ZnO [F-43m] (at 6 GPa) was studied in PBE0@PBE, where its calculated smallest direct gap equals 3.272 eV. Experimentally, ZnO (zinc blende, F-43m) at ambient pressure has a band gap of 3.27 eV.